## Ag2HgSiSe2Te2 (#6)
HSE06 results
calculated band gap: 0.6 eV